Calculated properties

Calculations on CuBr2·4H2O in P21/c with r2SCAN+U+rVV10 yield a per-atom electron population of the occupied Br(4p) states of 5.6 and a bromine 4p band centre (filled states only, valence band top at zero) of -1.16 eV.
With DFT-r2SCAN, we obtain for Rh<sub>6</sub>HfSc<sub>5</sub> in Cmmm a per-atom electron population of the occupied Sc(3d) states of 1.8, a centre of gravity of the occupied Sc 3d states with respect to the Fermi energy of -2.89 eV, a per-atom electron population of the occupied Hf(5d) states of 2.9, a centre of gravity of the occupied Hf 5d states with respect to the Fermi energy of -3.33 eV, a per-atom electron population of the occupied Rh(4d) states of 8.4 and a centre of gravity of the occupied Rh 4d states with respect to the Fermi energy of -3.16 eV.
With DFT-r2SCAN, we obtain for CaLaO<sub>4</sub>B in Pnma a per-atom electron population of the occupied La(5d) states of 1.1, a lanthanum 5d band centre (filled states only, valence band top at zero) of -2.12 eV, a per-atom electron population of the occupied La(4f) states of 0.2, a lanthanum 4f band centre (filled states only, valence band top at zero) of -1.05 eV, a per-atom electron population of the occupied B(2p) states of 1.0 and a boron 2p band centre (filled states only, valence band top at zero) of -4.11 eV.
Calculations on Na<sub>2</sub>RbSi<sub>17</sub> in Fd-3m with DFT-r2SCAN yield a per-atom electron population of the occupied Rb(4p) states of 6.0, a centre of gravity of the occupied Rb 4p states with respect to the Fermi energy of -13.01 eV, a per-atom electron population of the occupied Si(3p) states of 2.9 and a centre of gravity of the occupied Si 3p states with respect to the Fermi energy of -4.52 eV.
Calculations on BaO (barium monoxide) in P6<sub>3</sub>/mmc with DFT-r2SCAN yield a per-atom electron population of the occupied Ba(5p) states of 5.9, a barium 5p band centre (filled states only, valence band top at zero) of -10.95 eV, a per-atom electron population of the occupied O(2p) states of 5.5 and an oxygen 2p band centre (filled states only, valence band top at zero) of -0.80 eV.
With DFT-r2SCAN, we obtain for PdTiSb in F-43m a per-atom electron population of the occupied Sb(5p) states of 3.8 and a centre of gravity of the occupied Sb 5p states with respect to the Fermi energy of -4.15 eV.
Calculations on Y2RhPtAl4 in Amm2 with DFT-r2SCAN yield a per-atom electron population of the occupied Al(3p) states of 2.2 and a centre of gravity of the occupied Al 3p states with respect to the Fermi energy of -2.92 eV.
With r2SCAN+rVV10, we obtain for VAgP<sub>2</sub>S<sub>6</sub> in P2/c a per-atom electron population of the occupied Ag(4d) states of 9.9, a silver 4d band centre (filled states only, valence band top at zero) of -2.76 eV, a per-atom electron population of the occupied V(3d) states of 3.6, a vanadium 3d band centre (filled states only, valence band top at zero) of -1.89 eV, a per-atom electron population of the occupied P(3p) states of 2.9 and a per-atom electron population of the occupied S(3p) states of 4.5.
Calculations on La2ScIn in P4/mmm with DFT-r2SCAN yield a per-atom electron population of the occupied La(5d) states of 2.5, a centre of gravity of the occupied La 5d states with respect to the Fermi energy of -1.18 eV, a per-atom electron population of the occupied La(4f) states of 0.1, a centre of gravity of the occupied La 4f states with respect to the Fermi energy of -0.70 eV, a per-atom electron population of the occupied Sc(3d) states of 1.6 and a centre of gravity of the occupied Sc 3d states with respect to the Fermi energy of -0.77 eV.
With DFT-r2SCAN, we obtain for Mn<sub>3</sub>ScGe<sub>2</sub> in P6<sub>3</sub>/mmc a per-atom electron population of the occupied Sc(3d) states of 1.9, a centre of gravity of the occupied Sc 3d states with respect to the Fermi energy of -2.18 eV, a per-atom electron population of the occupied Mn(3d) states of 5.6, a centre of gravity of the occupied Mn 3d states with respect to the Fermi energy of -3.27 eV, a per-atom electron population of the occupied Ge(4s) states of 1.5 and a centre of gravity of the occupied Ge 4s states with respect to the Fermi energy of -9.33 eV.
Calculations on KPuO3 in Pm-3m with r2SCAN+U yield a per-atom electron population of the occupied O(2p) states of 4.7 and an oxygen 2p band centre (filled states only, valence band top at zero) of -2.20 eV.
With r2SCAN+U, we obtain for Nb<sub>2</sub>CuLaO<sub>7</sub>Cl in P4/mmm a per-atom electron population of the occupied Nb(4d) states of 2.5, a niobium 4d band centre (filled states only, valence band top at zero) of -4.30 eV, a per-atom electron population of the occupied O(2p) states of 4.8, an oxygen 2p band centre (filled states only, valence band top at zero) of -2.83 eV, a per-atom electron population of the occupied Cl(3p) states of 5.6 and a chlorine 3p band centre (filled states only, valence band top at zero) of -1.11 eV.